r²SCAN on r²SCAN+rVV10 geometries predicts that a Br atom (in Br3Ti; bonded to Ti; one of 2 alike) of the adsorbed product of the step O-H* + TiBr4 → O-TiBr3* + HBr on hydroxylated anatase TiO2(001), with 4.7 terminal OH per nm² (coverage 0.78 per nm²) (remark: the real surface's full reconstruction is left out; the product may have lower forms) has a Br Bader charge (ground state) of -0.49 e, a Bader charge on core-ionised Br, counting the hole's positive charge of 0.12 e, an increase in the adsorbate's Bader electron population with the core hole (an overestimate of the charge transfer) of 0.21 and a range of initial-state Br 3d5/2 core-level shifts among like atoms (max − min) of 0.09 eV. r²SCAN with a full core hole predicts that an O atom (neighbours In at 2.12 Å (which has 5 O), In at 2.13 Å (5 O), Ga at 2.20 Å (5 O), In at 2.38 Å (6 O); 2.22 Å from the defect) at an O vacancy (charge +2; the missing O was bonded to 4 In; nearest metals In at 2.2 Å, In at 2.3 Å, In at 2.3 Å, In at 2.5 Å and In at 3.6 Å) in In-Ga-O in the amorphous phase (In:Ga at. ratio 2:1) (1 eV broadening, energies calibrated against the measured ZnO peak) (remark: not checked against measurements; a learned potential made the glass) has an O K-edge XAS peak cross-section (1st of 4 peaks) of 0.90 Mb, an O K-edge absorption cross section at the 2nd of 4 peaks of 0.90 Mb, an O K-edge absorption cross section at the 3rd of 4 peaks of 0.80 Mb and a cross section at the 4th of 4 maxima in the O K-edge XANES of 0.36 Mb. optB88-vdW//rev-vdW-DF2 gives the reaction MoI4* → MoI3* + I* on Si-terminated Mo3Si(110) precovered with 14.8 H per nm² (1.35 nm² cell) (remark: the same calculation in rev-vdW-DF2 missed its lab check on clean surfaces' barriers; the layer rearranges into a higher form than its reference, and a lower one may exist) a transition-state energy relative to the gas-phase reactant of -2.47 eV and a ΔΔE_TS (covered − clean, each vs. gas phase) of 1.20 eV. r²SCAN predicts that an O atom (bonded to 2 In, 1 Ga and 1 Zn; 2.96 Å from the defect) at an O vacancy holding one H (charge +1; as H on metal; the missing O was bonded to 2 In and 1 Ga; nearest metals Ga at 2.0 Å, In at 2.3 Å, In at 2.7 Å, Zn at 3.7 Å and Ga at 3.8 Å) in amorphous phase of In-Ga-Zn-O with 10:1:1 cation stoichiometry (remark: such values missed their lab check; a learned potential made the glass) has an oxygen-17 quadrupolar coupling C_Q of 1.45 MHz and a η (EFG) of 0.79. DD-RSH-CAM predicts that interstitial hydrogen in ordered AlSb0.75As0.25 (space group #215) (ordered alloy) (remark: a lower state may be missing; spin-orbit coupling matters here, and is left out; this method missed its lab check) has a (+/−) charge transition level above the VBM of 0.63 eV and a (+/−) charge transition level below the CBM of 0.84 eV. RPBE predicts that diffusion of the pair of substitutional Cl and a vacancy on Rh sites in bulk CsCl-type RhAl (remark: not checked against measurements) has a migration barrier Em of 3.39 eV. LAK on r²SCAN geometries predicts that a Ga atom (bonded to 4 O; 3.58 Å from the defect) at an O vacancy holding two H (charge +2; as one H on metal and a hydroxyl; the missing O was bonded to 2 Ga and 1 Zn; nearest metals Zn at 1.7 Å, Ga at 1.8 Å, Ga at 3.1 Å, Ga at 3.3 Å and Ga at 3.3 Å) in amorphous Ga-Zn oxide (Ga:Zn = 2:1) (remark: such values missed their lab check; a learned potential made the glass; includes a lasting rearrangement of the glass) has a ⁷¹Ga QCC (C_Q) of -15.1 MHz. LAK on r²SCAN geometries predicts that a Ga atom (bonded to 5 O; 3.91 Å from the defect) at an O vacancy with one H 2.8 Å away (charge -1; as H on metal; the missing O was bonded to 3 Ga; the metals nearest to the vacant site are Ga at 1.5 Å, Ga at 1.7 Å, Ga at 2.2 Å, Ga at 3.2 Å and Ga at 3.3 Å) in amorphous In-Ga oxide (In:Ga = 1:5) (remark: such values missed their lab check; a learned potential made the glass; metals trap two of the electrons, and in HSE06 such forms are almost never as stable as charge +1) has a ⁷¹Ga QCC (C_Q) of 8.9 MHz. r²SCAN gives Si3Ge (P-4m2) doped with thallium to 7.5×10²⁰ cm⁻³ (2.08% of the silicon sites) (chemically ordered alloy, supercell of neutral dopants, mm2 dopant site with 2 Si and 2 Ge nearest neighbors, lattice constants from undoped r2SCAN, SOC not included) (remark: not checked against measurements; another form is close in energy, and other methods may prefer it) a penetration of the Fermi level into the valence band of the impurity-free host with as many holes in a uniform negative background of 0.284 eV. HSE06+rVV10 on r²SCAN+rVV10 geometries gives one Nb atom on suspended single-layer 1T-SnS2 with a closest-spaced pair of V_S, one per face (relaxed adsorbed position, 46 atoms per periodic cell of the sheet) an energy of the highest occupied state referenced to the atom-side vacuum level of -6.10 eV and an E_LUMO vs. vacuum level on the side with the atom of -4.78 eV. transition-state theory on ωB97M-V//r²SCAN+rVV10 with a CCSD(T) cluster correction predicts that the reaction O-Sb(NMe2)2* + H2S → O-Sb(NMe2)(SH)* + HNMe2 (co-reactant's ligand exchange; following O-H* + Sb(NMe2)3 → O-Sb(NMe2)2* + HNMe2; the grafted Sb is bonded to one O of the surface) on hydroxylated (101) surface of α-cristobalite SiO2, 4.9 OH nm⁻², all single silanols (cell cross-section 1.63 nm² parallel to the surface) (remark: r2SCAN+rVV10 missed its lab check on barriers) has a log10 of the reaction rate per free site in s⁻¹ from the gas at 1 Torr and 100 °C of 1.0, a log10 of the reaction rate per free site in s⁻¹ from the gas at 1 Torr and 200 °C of 1.2, a log10 of the reaction rate per free site in s⁻¹ from the gas at 1 Torr and 300 °C of 1.3, a log10 of the reaction rate per free site in s⁻¹ from the gas at 1 Torr and 400 °C of 1.4, a base-10 logarithm of the rate constant (s⁻¹) at 100 °C, with the adsorbed state as the initial state of 6.9 and a base-10 logarithm of the rate constant (s⁻¹) at 200 °C, with the adsorbed state as the initial state of 7.9. B3LYP-D4/C-PCM gives the second transition state in the aqueous cleavage of the Si-O bond of SiF3-OGa(OH)2(H2O) (a cluster model of a silicate of Ga) by HF (3 further explicit waters, etchant at 1 mol/L, associative path; at this point: H transfer) a Si–O_LG distance (LG: leaving group) of 1.675 angstrom and a magnitude of the imaginary wavenumber of 495 cm⁻¹.